Simulation summary

Crystal, Case, Functional, Remark, E_act with respect to the molecule's most favorable state next to the bond [eV]
amorphous Zn2SiO4, "reaction Zn-O + H2O → Zn-OH + H-O of one molecule with one Zn-O bond, at one 1.9 Å bond picked as typical, with the attacked Zn bonded to 4 O, and the leaving O to 1 Si and 2 Zn at angles of 113° and 119° to the bond", rev-vdW-DF2 on r2SCAN+rVV10 geometries, "barely checked against measurements; a learned potential made the glass; other bonds change too; probably about 0.2 eV too low, to judge by coupled cluster on molecules; the search is unsure in glasses with a metal; includes the molecule's move from another atom, where it may react more easily; the attacked bond doesn't fully break; a higher saddle may lie on the way", 1.21